DFT results

* Mg2Nb2O7 (space group C2/m), (110) surface, 15.5 Å film: PET-MAD-S 1.6 (machine-learned potential) surface energy per unit area 0.78 J/m²